crystal; symmetry; system; method; remark; result
tetragonal Hf2Rh2SnTe; P-4m2; (112) slab; r2SCAN meta-GGA; on (112), C next to Hf, H to Hf and Rh; "dissociative adsorption barrier of gas-phase CH4 (r2SCAN) 0.26 eV; CH4 dissociation barrier relative to the adsorbed molecule at the r2SCAN level 0.58 eV; E_TS for CH4 dissociation in r2SCAN 0.26 eV; dissociative chemisorption energy of CH4 with fragments on neighbouring sites at the r²SCAN level -0.79 eV"
cubic Pd37Se30; Pm-3m; (100) slab; r2SCAN meta-GGA; on the Se side of (100), next to Pd; "dissociative adsorption barrier of gas-phase CH4 (r2SCAN) 1.09 eV; E_TS for CH4 dissociation in r2SCAN 1.09 eV; dissociative chemisorption energy of CH4 with fragments on neighbouring sites at the r²SCAN level 0.84 eV"
trigonal LiMgScNb6O11; P3m1; (11-20) slab; r2SCAN meta-GGA; on (11−20), next to Nb; "dissociative adsorption barrier of gas-phase CH4 (r2SCAN) 0.27 eV; CH4 dissociation barrier relative to the adsorbed molecule at the r2SCAN level 0.55 eV; E_TS for CH4 dissociation in r2SCAN 0.27 eV; dissociative chemisorption energy of CH4 with fragments on neighbouring sites at the r²SCAN level -0.64 eV"
monoclinic Li9MgIrPd7In6; P2; (10-2) slab; r2SCAN meta-GGA; on the Li3MgIrPd4In3 side of (10−2), next to Ir; "dissociative adsorption barrier of gas-phase CH4 (r2SCAN) 0.65 eV; CH4 dissociation barrier relative to the adsorbed molecule at the r2SCAN level 0.76 eV; E_TS for CH4 dissociation in r2SCAN 0.65 eV; dissociative chemisorption energy of CH4 with fragments on neighbouring sites at the r²SCAN level -0.03 eV"
orthorhombic Zr15N16; Pmma; (001) slab; r2SCAN meta-GGA; on the first side of (001), next to Zr; "dissociative adsorption barrier of gas-phase CH4 (r2SCAN) 0.56 eV; CH4 dissociation barrier relative to the adsorbed molecule at the r2SCAN level 0.74 eV; E_TS for CH4 dissociation in r2SCAN 0.56 eV; dissociative chemisorption energy of CH4 with fragments on neighbouring sites at the r²SCAN level -1.48 eV"
V2O5; P42/mbc; (111) surface; r2SCAN meta-GGA; on (111), nearest to O; "dissociative adsorption barrier of gas-phase CH4 (r2SCAN) 2.2 eV; CH4 dissociation barrier relative to the adsorbed molecule at the r2SCAN level 2.28 eV; E_TS for CH4 dissociation in r2SCAN 2.20 eV"
rhombohedral La2Ru3Os; R-3m; (10-11) slab; r2SCAN meta-GGA; on (10−11), C next to La and Ru, H to Ru; "dissociative adsorption barrier of gas-phase CH4 (r2SCAN) 0.42 eV; CH4 dissociation barrier relative to the adsorbed molecule at the r2SCAN level 0.55 eV; E_TS for CH4 dissociation in r2SCAN 0.42 eV"
orthorhombic Zr2Nb3AlGeSi2; Pnma; (101) slab; r2SCAN meta-GGA; on (101), next to Nb and Zr; "dissociative adsorption barrier of gas-phase CH4 (r2SCAN) 0.09 eV; CH4 dissociation barrier relative to the adsorbed molecule at the r2SCAN level 0.41 eV; E_TS for CH4 dissociation in r2SCAN 0.09 eV"
tetragonal Y5Ru3; P4/mmm; (001) slab; r2SCAN meta-GGA; on the second side of (001), C next to Y, H to Ru and Y; "dissociative adsorption barrier of gas-phase CH4 (r2SCAN) 0.81 eV; dissociative chemisorption energy of CH4 with fragments on neighbouring sites at the r²SCAN level -0.67 eV; E_TS for CH4 dissociation in r2SCAN 0.81 eV"
monoclinic Pd5Te; C2/m; (110) slab; r2SCAN meta-GGA; on (110), next to Pd; "dissociative adsorption barrier of gas-phase CH4 (r2SCAN) 0.74 eV; CH4 dissociation barrier relative to the adsorbed molecule at the r2SCAN level 0.87 eV; E_TS for CH4 dissociation in r2SCAN 0.74 eV; dissociative chemisorption energy of CH4 with fragments on neighbouring sites at the r²SCAN level 0.28 eV"
NaScSi2O6; C2/c; (110) surface; r2SCAN meta-GGA; on (110), C next to Sc, H to O; "dissociative adsorption barrier of gas-phase CH4 (r2SCAN) 1.3 eV; CH4 dissociation barrier relative to the adsorbed molecule at the r2SCAN level 1.47 eV; E_TS for CH4 dissociation in r2SCAN 1.30 eV; dissociative chemisorption energy of CH4 with fragments on neighbouring sites at the r²SCAN level 1.24 eV"
LaRuSi; P4/nmm; (001) surface; r2SCAN meta-GGA; on (001), C next to La, H to La and Si; "dissociative adsorption barrier of gas-phase CH4 (r2SCAN) 1.09 eV; CH4 dissociation barrier relative to the adsorbed molecule at the r2SCAN level 1.20 eV; E_TS for CH4 dissociation in r2SCAN 1.09 eV; dissociative chemisorption energy of CH4 with fragments on neighbouring sites at the r²SCAN level 0.26 eV"
tetragonal Nb2HgZn5; P4/mmm; (112) slab; r2SCAN meta-GGA; on (112), next to Nb; "dissociative adsorption barrier of gas-phase CH4 (r2SCAN) 0.16 eV; CH4 dissociation barrier relative to the adsorbed molecule at the r2SCAN level 0.56 eV; E_TS for CH4 dissociation in r2SCAN 0.16 eV"
HfRuTe; F-43m; (110) surface; r2SCAN meta-GGA; on (110), C next to Hf and Ru, H to Ru; "dissociative adsorption barrier of gas-phase CH4 (r2SCAN) 0.32 eV; CH4 dissociation barrier relative to the adsorbed molecule at the r2SCAN level 0.57 eV; E_TS for CH4 dissociation in r2SCAN 0.32 eV"
Ti5BSb3; P63/mcm; (10-10) surface; r2SCAN meta-GGA; on (10−10), next to Ti; "dissociative adsorption barrier of gas-phase CH4 (r2SCAN) 0.34 eV; dissociative chemisorption energy of CH4 with fragments on neighbouring sites at the r²SCAN level -0.26 eV; E_TS for CH4 dissociation in r2SCAN 0.34 eV"
orthorhombic Pd3Se; Cmcm; (112) slab; r2SCAN meta-GGA; on (112), next to Pd; "dissociative adsorption barrier of gas-phase CH4 (r2SCAN) 0.73 eV; CH4 dissociation barrier relative to the adsorbed molecule at the r2SCAN level 0.94 eV; E_TS for CH4 dissociation in r2SCAN 0.73 eV; dissociative chemisorption energy of CH4 with fragments on neighbouring sites at the r²SCAN level 0.49 eV"
rhombohedral ScRhZrRuTe2; R3m; (11-20) slab; r2SCAN meta-GGA; on (11−20), C next to Ru and Zr, H to Ru; "dissociative adsorption barrier of gas-phase CH4 (r2SCAN) 0.28 eV; CH4 dissociation barrier relative to the adsorbed molecule at the r2SCAN level 0.53 eV; E_TS for CH4 dissociation in r2SCAN 0.28 eV"
monoclinic CoNi23Ga12Sb12; C2/m; (100) slab; r2SCAN meta-GGA; on the Ga side of (100), C next to Co, H to Co and Ni; "dissociative adsorption barrier of gas-phase CH4 (r2SCAN) 0.73 eV; CH4 dissociation barrier relative to the adsorbed molecule at the r2SCAN level 0.79 eV; E_TS for CH4 dissociation in r2SCAN 0.73 eV; dissociative chemisorption energy of CH4 with fragments on neighbouring sites at the r²SCAN level 0.52 eV"
orthorhombic Zn2TiON2; Cmc21; (010) slab; r2SCAN meta-GGA; on (010), C next to Ti, H to O and Ti; "dissociative adsorption barrier of gas-phase CH4 (r2SCAN) 0.32 eV; CH4 dissociation barrier relative to the adsorbed molecule at the r2SCAN level 0.89 eV; E_TS for CH4 dissociation in r2SCAN 0.32 eV"